BiLa4O4Br [C2/m] by r2SCAN -> crystal density 6.67 g/cm3, E_coh per atom 6.21 eV atom⁻¹